Q: What does vdW-DF-cx give for YBiTe (space group No. 129)?
A: The energy of formation is -1.12 eV/atom.